PET-OMAD-S (machine-learned potential) predicts that trigonal GaNbTe2 [P-3m1] has a formation energy of -0.20 eV per atom.
DFT-PBE predicts that orthorhombic ZrHf2NbN4 [Cmmm] has a formation energy of -1.65 eV per atom.
DFT-PBE predicts that tetragonal Mn2HgSi [P4/mmm] has a formation energy of 0.06 eV per atom.
DFT-PBE gives rhombohedral Ga3Sb2PAs4 [R3m] a formation energy of -0.04 eV per atom.
SevenNet-0 (machine-learned potential) predicts that tetragonal CaSrZr2O6 [P4/mmm] has a formation energy of -3.16 eV per atom.
revPBE gives rhombohedral AsNiO3 [R-3c] (remark: not the ground state) a formation energy of -0.48 eV per atom.
vdW-DF-cx gives orthorhombic CuAuBrI [Pmm2] a formation energy of -0.10 eV per atom.
DFT-PBE gives hexagonal LaAuAl [P63/mmc] a formation energy of -0.71 eV per atom.
MACE-MPA-0+D3(BJ) (machine-learned potential) predicts that tetragonal calcium metastannate (CaSnO3) [P4mm] has a formation energy of -2.38 eV per atom.
PET-OMat-S (machine-learned potential) gives HgCdSTe [R3m] a formation energy of -0.28 eV per atom.
DFT-PBEsol gives trigonal ordered ZnSe0.75Te0.25 [P3m1] a formation energy of -0.58 eV per atom.
DFT-PBEsol predicts that B-niobia [C2/c] (remark: doubtful: it includes the strain energy of another functional's geometry) has a formation energy of -2.73 eV per atom. In the lab, Nb2O5 (phase not stated) shows a formation enthalpy of -1900 kJ/mol (298 K).